Simulation summary

crystal; system; method; remark; result
second transition state in the aqueous cleavage of the Si-O bond of Si(OH)-O at a bridgehead of the cage Si(OSiH2O)3SiH (a cluster model of SiO2) by H3PO4; "3 further explicit waters, etchant at 1 mol/L, associative path; at this point: Si-O breaks and H transfer"; ωB97M-V/SMD//B3LYP-D4; -; "Wiberg bond index (WBI) for the Si-O bond to the departing group 0.40; IAO charge on the central Si atom 1.87 e; q_IAO(leaving O) -0.91 e"
C interstitial at the asymmetric Σ27 (1 -4 1)/(-11 -4 5) grain boundary in fcc Cu (35.4° misorientation); ML-potential energy ranking 2 of 65 (1 = lowest energy), solute loading 1.23 atoms per nm²; RPBE; not checked against measurements; segregation energy vs. lowest-energy bulk site in Cu (E_seg < 0: bound) -0.69 eV
bare (100)-oriented Ge surface reconstructed into a p(2×2) pattern of tilted dimers; reaction SiCl4 → SiCl3* + Cl*, surface cell area 1.28 nm², p = 10 Pa; transition-state theory on HSE06-D3(BJ)//r2SCAN+rVV10; "r2SCAN+rVV10 missed its lab check on sticking probabilities; a lower path may exist; the product can fall back, so it assumes a further step that takes 1 s; with estimated vibrations"; "log₁₀ of the net reaction rate per surface site (s⁻¹) at 150 °C, side reactions ignored 1.8; log₁₀ of the net reaction rate per surface site (s⁻¹) at 250 °C, side reactions ignored 1.7; log₁₀ of the net reaction rate per surface site (s⁻¹) at 350 °C, side reactions ignored 1.7; log₁₀ of the net reaction rate per surface site (s⁻¹) at 450 °C, side reactions ignored 1.2"
the gas-phase ion-pair formation e⁻ + HfH(NMe2)3 → Hf(NMe2)3⁺ + H⁻ + e⁻; -; ωB97M-V//ωB97X-D3(BJ); not checked against measurements; thermodynamic threshold energy at 0 K 8.10 eV
P21/c Hf0.5Zr0.5O2 with 6.25% of the cations replaced by Mg, charge-balanced by O vacancies at 3.12% site concentration; on a (001) polar-phase template at +2% epitaxial strain, in its own energetically favored orientation, one Hf15Zr15Mg2O62 quasirandom configuration; PBEsol; not checked against measurements; "ε_r^S (static, mean) 18.6; ε_r,⊥ (static, clamped), long axis and twofold axis in the film's plane 20.3; ε_∞ (mean) 4.96; lowest principal static dielectric constant at constant strain 16.2; intermediate principal static dielectric constant at constant strain 19.1; ε_max^S (static, largest principal value) 20.3"
aqueous-phase deprotonation step [Cu(C2O4)(H2O)4] → [Cu(C2O4)(OH)(H2O)2]⁻ + H2O + H⁺; ligand, in any protonation state: oxalate; r2SCAN-D4/SMD//B3LYP-D4 with 12 explicit outer waters; "the same calculation in ωB97M-V/SMD missed its lab check; the method's mean absolute error on like measurements is 2.6 log units"; dissociation constant (pKa, 25 °C) 6.1
amorphous In2O3 (a-In2O3); "O atom (bonded to 3 In; 3.83 Å from the defect) (the lower in coupling of 2 such) at an O vacancy (charge +2; the missing O was bonded to 3 In; nearest metals In at 2.4 Å, In at 2.6 Å, In at 2.8 Å, In at 3.8 Å and In at 3.9 Å)"; LAK on r2SCAN geometries; "such values missed their lab check; a learned potential made the glass"; electric quadrupole coupling constant C_Q of the O-17 nucleus 2.85 MHz
hydroxylated wurtzite ZnO(0001) (5.6 bridging OH/nm²); "surface O atom (bonded to Zn, and to Zr of the adsorbate; accepting an H bond from O; 0.5 Å above the adsorbate-free surface's top heavy atom) beside the adsorbed product of the step O-H* + Zr(NMe2)4 → O-Zr(NMe2)3* + HNMe2, adsorption density 0.92 nm⁻²"; r2SCAN ΔSCF on r2SCAN+rVV10 geometries; "its lab check passed, but had no case like this; the slab has an unscreened polarization field; the slab's own field lowers the top's lines by roughly 0.2 eV against the substrate's; the product may have lower forms"; "O 1s core-electron binding energy (CEBE) from the adsorbate-free substrate's vacuum level on a scale anchored to one measured line 532.54 eV; O 1s BE shift from the substrate signal -0.74 eV; initial-state O 1s chemical shift referenced to the substrate signal -0.82 eV"
amorphous indium gallium zinc oxide with an atomic ratio of In:Ga:Zn = 1:3:2; "O atom (neighbours Ga at 1.82 Å (which has 3 O), In at 2.08 Å (5 O), In at 2.14 Å (6 O); 3.2 Å from the defect) at an O vacancy holding one H (charge 0; as H on metal; the missing O was bonded to 1 In, 1 Ga and 1 Zn; nearest metals Zn at 1.8 Å, Ga at 1.8 Å, In at 2.5 Å, Ga at 3.1 Å and Zn at 3.2 Å)"; HSE06 on r2SCAN geometries; "a learned potential made the glass; this form is never the stable one in HSE06"; "s-orbital spin population in the atom's PAW sphere 0.006 electrons; p contribution to the atom's net spin in its projector augmented-wave (PAW) sphere 0.043 electrons"
Si32C16O48H32 supercell representing OSG (SiCOH) with one CH2 bridge per three oxygen bridges; one H2 molecule, bottleneck of a single cell, ring of 9 Si + 1 C + 8 O, center 2.17 Å from nearest unperturbed host atom, min. contact H–H 2.06 Å; r2SCAN+rVV10; "not checked against measurements; the glass is a bond-switching model"; "E_TS − E_gas for permeation (TS: highest point of the easiest path through the glass, gas: free-gas reference state) 0.32 eV; E_a for diffusion (highest transition state on the easiest route through the glass vs. the most stable site) 0.45 eV; zero-point energy correction to the permeation barrier 0.12 eV"
reaction BC* → B* + C* on Si-terminated MnP-type RhSi(011) (axes b < a < c); -; r2SCAN+rVV10//rev-vdW-DF2; not checked against measurements; energy of reaction with all species adsorbed separately 1.14 eV
dissociation of adsorbed CF3 into adsorbed CF2 and F on Mo(110); -; optB88-vdW//rev-vdW-DF2; "the same calculation in rev-vdW-DF2 missed its lab check; further bonds break past the saddle"; forward barrier E_a,fwd, referenced to the adsorbed reactant 0.07 eV